Computed values

crystal	symmetry	case	functional	remark	result
HfSn3S8	P2	-	r2SCAN meta-GGA	-	density 4.914 g/cm³; mean distance to the nearest neighbour 2.524 Å; lattice constant a 5.811 Å; lattice constant b 7.214 Å; lattice constant c 6.377 Å; β of the conventional cell 90.55 °
PtSBr₂	No. 11	+1% biaxial strain in the (100) plane	rVV10	without LO-TO splitting	highest zone-center phonon 357 cm-1
Ir₂PbGe	No. 187	-	GGA-PBEsol	doubtful	density of states within about 0.4 eV of the Fermi level 0.434 states/eV per atom
HgMg₃O₄	No. 115	-	AM05	without LO-TO splitting	highest zone-center phonon 600 cm-1